ErSb (space group #221) by r2SCAN+rVV10 => ε$_2$^inter(3 eV) 14, ε$_2$^inter(5 eV) 7.6
Au$_8$Cu$_3$Zn$_2$ (space group #65) by DFT-r2SCAN => ε$_2$^inter(0.5 eV) 88, ε$_2$^inter(0.75 eV) 51, ε$_2$^inter(1 eV) 34, ε$_2$^inter(1.25 eV) 29, ε$_2$^inter(1.5 eV) 17, ε$_2$^inter(2 eV) 7.9
SrScGa4 (space group P6/mmm) by DFT-r2SCAN => ε$_2$^inter(3 eV) 13, ε$_2$^inter(5 eV) 7.9
AsCs$_2$PYb$_2$ (space group #99) by r2SCAN+rVV10 => ε$_2$^inter(0.5 eV) 2.3, ε$_2$^inter(0.75 eV) 5.2, ε$_2$^inter(1 eV) 7.1, ε$_2$^inter(1.25 eV) 3.7, ε$_2$^inter(1.5 eV) 3.0, ε$_2$^inter(2 eV) 1.0
MgZn6Ga8 (space group R-3) by DFT-r2SCAN => ε$_2$^inter(3 eV) 10, ε$_2$^inter(5 eV) 1.9
C$_2$Ga$_2$TiV$_3$ (space group #156) by DFT-r2SCAN => ε$_2$^inter(3 eV) 17, ε$_2$^inter(5 eV) 14
Al$_4$GaY (space group #71) by DFT-r2SCAN => ε$_2$^inter(3 eV) 16, ε$_2$^inter(5 eV) 4.7
LaNiO3 (space group I4/mcm) by r2SCAN+U => ε$_2$^inter(0.5 eV) 4.2, ε$_2$^inter(0.75 eV) 5.0, ε$_2$^inter(1 eV) 7.2, ε$_2$^inter(1.25 eV) 7.4, ε$_2$^inter(1.5 eV) 5.3, ε$_2$^inter(2 eV) 3.3
CaMg$_3$Zn (space group #11) by DFT-r2SCAN => ε$_2$^inter(3 eV) 5.2, ε$_2$^inter(5 eV) 2.1
FeLaNi$_4$ (space group #187) by DFT-r2SCAN => ε$_2$^inter(3 eV) 12, ε$_2$^inter(5 eV) 6.8
AlMg$_5$Zn$_6$ (space group #71) by DFT-r2SCAN => ε$_2$^inter(3 eV) 6.8, ε$_2$^inter(5 eV) 1.3
Al$_4$Ca$_3$Cu (space group #59) by DFT-r2SCAN => ε$_2$^inter(3 eV) 12, ε$_2$^inter(5 eV) 4.8
AuInTiZr (space group #99) by DFT-r2SCAN => ε$_2$^inter(3 eV) 14, ε$_2$^inter(5 eV) 13
Cs$_6$PdSb$_2$ (space group #166) by r2SCAN+rVV10 => ε$_2$^inter(3 eV) 8.7, ε$_2$^inter(5 eV) 3.5
Ac4Mg3Cd (space group P4/mmm) by DFT-r2SCAN => ε$_2$^inter(3 eV) 9.7, ε$_2$^inter(5 eV) 3.1
LaCuAl6 (space group P4/mmm) by DFT-r2SCAN => ε$_2$^inter(3 eV) 24, ε$_2$^inter(5 eV) 6.1
InLa$_3$ (space group #139) by DFT-r2SCAN => ε$_2$^inter(0.5 eV) 69, ε$_2$^inter(0.75 eV) 52, ε$_2$^inter(1 eV) 44, ε$_2$^inter(1.25 eV) 40, ε$_2$^inter(1.5 eV) 40, ε$_2$^inter(2 eV) 22
TaCoRh2 (space group P4/mmm) by DFT-r2SCAN => ε$_2$^inter(0.5 eV) 26, ε$_2$^inter(0.75 eV) 25, ε$_2$^inter(1 eV) 15, ε$_2$^inter(1.25 eV) 20, ε$_2$^inter(1.5 eV) 27, ε$_2$^inter(2 eV) 39
Sr2CaSn8 (space group C2/m) by DFT-r2SCAN => ε$_2$^inter(3 eV) 15, ε$_2$^inter(5 eV) 5.1
S$_3$Zr$_2$ (space group #148) by DFT-r2SCAN => ε$_2$^inter(0.5 eV) 18, ε$_2$^inter(0.75 eV) 20, ε$_2$^inter(1 eV) 19, ε$_2$^inter(1.25 eV) 17, ε$_2$^inter(1.5 eV) 12, ε$_2$^inter(2 eV) 4.0
Tc$_2$Zr (space group #194) by DFT-r2SCAN => ε$_2$^inter(0.5 eV) 83, ε$_2$^inter(0.75 eV) 74, ε$_2$^inter(1 eV) 62, ε$_2$^inter(1.25 eV) 49, ε$_2$^inter(1.5 eV) 48, ε$_2$^inter(2 eV) 34
AlGa$_4$Zn$_2$ (space group #166) by DFT-r2SCAN => ε$_2$^inter(3 eV) 5.5, ε$_2$^inter(5 eV) 1.1
Ag$_3$Sr$_5$ (space group #140) by DFT-r2SCAN => ε$_2$^inter(0.5 eV) 66, ε$_2$^inter(0.75 eV) 53, ε$_2$^inter(1 eV) 31, ε$_2$^inter(1.25 eV) 21, ε$_2$^inter(1.5 eV) 15, ε$_2$^inter(2 eV) 7.4
AgAl$_4$La$_2$Pt$_3$ (space group #115) by DFT-r2SCAN => ε$_2$^inter(3 eV) 5.9, ε$_2$^inter(5 eV) 7.8
ScZnGe (space group Pnma) by DFT-r2SCAN => ε$_2$^inter(0.5 eV) 44, ε$_2$^inter(0.75 eV) 32, ε$_2$^inter(1 eV) 20, ε$_2$^inter(1.25 eV) 21, ε$_2$^inter(1.5 eV) 26, ε$_2$^inter(2 eV) 19
Mo$_5$V$_5$W$_2$ (space group #12) by DFT-r2SCAN => ε$_2$^inter(3 eV) 21, ε$_2$^inter(5 eV) 17
Sr2Ag (space group I4/mcm) by DFT-r2SCAN => ε$_2$^inter(3 eV) 2.5, ε$_2$^inter(5 eV) 1.8
Ga$_5$GeRh$_6$ (space group #65) by DFT-r2SCAN => ε$_2$^inter(0.5 eV) 30, ε$_2$^inter(0.75 eV) 23, ε$_2$^inter(1 eV) 21, ε$_2$^inter(1.25 eV) 20, ε$_2$^inter(1.5 eV) 15, ε$_2$^inter(2 eV) 15
As$_2$CaLaPd$_5$ (space group #123) by DFT-r2SCAN => ε$_2$^inter(0.5 eV) 57, ε$_2$^inter(0.75 eV) 37, ε$_2$^inter(1 eV) 33, ε$_2$^inter(1.25 eV) 34, ε$_2$^inter(1.5 eV) 22, ε$_2$^inter(2 eV) 16
Au$_2$Ga$_5$Sr (space group #12) by DFT-r2SCAN => ε$_2$^inter(3 eV) 14, ε$_2$^inter(5 eV) 4.1
ScPdPtIn (space group F-43m) by DFT-r2SCAN => ε$_2$^inter(0.5 eV) 62, ε$_2$^inter(0.75 eV) 45, ε$_2$^inter(1 eV) 17, ε$_2$^inter(1.25 eV) 22, ε$_2$^inter(1.5 eV) 13, ε$_2$^inter(2 eV) 6.5
Ca3Ir4Ge4 (space group I-43m) by DFT-r2SCAN => ε$_2$^inter(3 eV) 8.8, ε$_2$^inter(5 eV) 8.5